Computed values

According to r2SCAN meta-GGA, a neutral Cd-site vacancy in cubic CdO₂ (24-atom cell, Cd-rich) has a formation energy of 3.94 eV.